DFT results

At the DFT (PBEsol) level, GaBAs2 in R3m (remark: doubtful) shows a directionally averaged lattice thermal conductivity κL at 300 K of 42.22 W/(m K), a phonon thermal conductivity perpendicular to the c-axis at 300 K of 44.63 W/(m K) and an isotopically pure lattice thermal conductivity κ_pure at 300 K, averaged over x, y and z of 43.41 W/(m K).
According to DFT (PBEsol), cubic BAs in F-43m has a directionally averaged lattice thermal conductivity κL at 300 K of 1216 W/(m K) and an isotopically pure lattice thermal conductivity κ_pure at 300 K, averaged over x, y and z of 1397 W/(m K). Experiment gives BAs (F-43m) a thermal conductivity of 1260 W/(m K) (zincblende, single crystal, 298 K, isotopically pure 10B, highest of many spots, time-domain thermoreflectance).
According to PET-OMat-S+D3(BJ) (machine-learned potential), the rubidium platinum selenide Rb2PtSe2 in Immm has a directionally averaged lattice thermal conductivity κL at 300 K of 2.225 W/(m K) and an isotopically pure lattice thermal conductivity κ_pure at 300 K, averaged over x, y and z of 2.250 W/(m K).
At the DFT (PBEsol) level, AlBAs2 in P-4m2 shows a directionally averaged lattice thermal conductivity κL at 300 K of 75.09 W/(m K), a phonon thermal conductivity perpendicular to the c-axis at 300 K of 82.11 W/(m K), a phonon thermal conductivity along the c-axis at 300 K of 61.05 W/(m K) and an isotopically pure lattice thermal conductivity κ_pure at 300 K, averaged over x, y and z of 76.15 W/(m K).
At the PET-OMAD-S (machine-learned potential) level, MgZnO2 in P3m1 (+4.5% uniaxial strain along [0001]) shows a directionally averaged lattice thermal conductivity κL at 300 K of 38.04 W/(m K), a phonon thermal conductivity perpendicular to the c-axis at 300 K of 41.86 W/(m K), a phonon thermal conductivity along the c-axis at 300 K of 30.41 W/(m K) and an isotopically pure lattice thermal conductivity κ_pure at 300 K, averaged over x, y and z of 40.92 W/(m K).
According to PET-MAD-S 1.6+D3(BJ) (machine-learned potential), Nowotny–Juza LiZnAs (external pressure of 16 GPa) has a directionally averaged lattice thermal conductivity κL at 300 K of 25.20 W/(m K) and an isotopically pure lattice thermal conductivity κ_pure at 300 K, averaged over x, y and z of 26.18 W/(m K).
At the PET-OMat-S (machine-learned potential) level, the calcium zinc nitride Ca2ZnN2 in I4/mmm shows a directionally averaged lattice thermal conductivity κL at 300 K of 9.157 W/(m K), a phonon thermal conductivity perpendicular to the c-axis at 300 K of 8.477 W/(m K), a phonon thermal conductivity along the c-axis at 300 K of 10.52 W/(m K) and an isotopically pure lattice thermal conductivity κ_pure at 300 K, averaged over x, y and z of 9.666 W/(m K).
According to PET-MAD-S 1.6 (machine-learned potential), KSnAs in P63mc has a directionally averaged lattice thermal conductivity κL at 300 K of 3.275 W/(m K), a phonon thermal conductivity perpendicular to the c-axis at 300 K of 3.970 W/(m K), a phonon thermal conductivity along the c-axis at 300 K of 1.885 W/(m K) and an isotopically pure lattice thermal conductivity κ_pure at 300 K, averaged over x, y and z of 3.325 W/(m K).